Calculated properties

Within HSE06, oxygen vacancy in amorphous InGaZnO4 (cooling rate 270 K/ps) (mean over 3 sites with 1 In + 1 Ga + 1 Zn around the O site) (remark: a learned potential made the glass; not checked against measurements) is found to have a lowest vacancy hopping barrier for a single hop in the +2 charge state of 0.69 eV.

Within HISS, interstitial hydrogen in amorphous indium gallium zinc oxide (In:Ga:Zn = 5:1:6) (mean over sites) (remark: a learned potential made the glass; not checked against measurements) is found to have a lowest one-hop O–O proton transfer barrier, q = +1 of 0.69 eV.

Within HSE06, interstitial hydrogen in amorphous indium gallium zinc oxide (In:Ga:Zn = 1:3:6) (mean over sites) (remark: a learned potential made the glass; not checked against measurements; in r2SCAN it would probably ionise first at some sites) is found to have a lowest single-jump barrier, M–H → M′–H, charge -1 of 0.77 eV.

Within HSE06 (relaxed in HSE06), O vacancy in amorphous In–Ga–Zn–O with a cation ratio In:Ga:Zn of 4:2:3 (mean over sites) (remark: a learned potential made the glass; not checked against measurements) is found to have a lowest vacancy hopping barrier for a single hop in the +2 charge state of 0.60 eV.

Within HISS, interstitial H in amorphous In-Ga-Zn oxide (In:Ga:Zn = 4:1:1) (mean over sites) (remark: a learned potential made the glass; not checked against measurements) is found to have a lowest one-hop O–O proton transfer barrier, q = +1 of 0.63 eV.

Within HSE06, an O vacancy holding two H in amorphous In-Ga oxide (In:Ga = 3:1) (mean over sites) (remark: a learned potential made the glass; not checked against measurements; only 4 of 8 sites gave a value; a larger cell would probably lower r2SCAN's barrier at most sites) is found to have a lowest activation energy Ea for forming H2 from two metal–hydrogen bonds in one step (charge 0) of 1.24 eV.

O vacancy in amorphous In–Ga–Zn–O with a cation ratio In:Ga:Zn of 1:4:1 (mean over 6 sites with 3 Ga around the O site) was studied in HSE06 (remark: a learned potential made the glass; not checked against measurements), where its lowest vacancy hopping barrier for a single hop in the +2 charge state equals 0.76 eV.

missing oxygen atom in the amorphous In2O3 network (mean over sites) was studied in HISS (remark: a learned potential made the glass; not checked against measurements), where its lowest vacancy hopping barrier for a single hop in the +2 charge state equals 0.66 eV.